DFT results

Cu3MgFe2O8 (space group C2/m) by r2SCAN+U -> maximum magnetic moment on an individual atom 3.85 Bohr magnetons, saturation magnetization 0.57 T, magnitude of the spin polarization at the Fermi level 100 %, min(E_non-FM) − E_FM -88 meV per magnetic atom
Zr2CuSi2 (space group C2/m), (001) surface by r2SCAN+rVV10 -> surface energy 2.15 J m⁻²
GePt8(301) (space group I4/mmm) by DFT-r2SCAN -> surface energy 1.50 J m⁻²
Na2O3Si(100) (space group Cmc21) by DFT-r2SCAN -> ionisation energy 4.75 eV
InS2Ta(0001) (space group P-6m2) by r2SCAN+rVV10 -> surface energy 0.22 J m⁻²
Fe2O11V3Zn (space group P-1) by r2SCAN+U -> bulk modulus B_0 101 GPa
chalcopyrite CdGeP2 (space group I-42d) by DFT-r2SCAN -> hydrogenic donor binding energy 8.3 meV, a_B* of a hydrogen-like donor 65.5 Å, effective static dielectric constant seen by a point charge 13.2
CeCuGe (space group P63/mmc) by DFT-r2SCAN -> E_f -0.70 eV atom⁻¹